Computed values

intergranular diffusion of Cl in fcc Rh along the (321)[-111] symmetric tilt CSL boundary (Σ7) by PBEsol (remark: the same calculation in r2SCAN missed its lab check) → migration barrier of the Cl_Rh–V_Rh complex in the [-111] direction 1.61 eV, migration barrier of the Cl_Rh–V_Rh complex in the [1-45] direction 1.71 eV, barrier to chlorine migration by an interstitial or interstitialcy mechanism along [-111] 1.27 eV, barrier to chlorine migration by an interstitial or interstitialcy mechanism along [1-45] 1.27 eV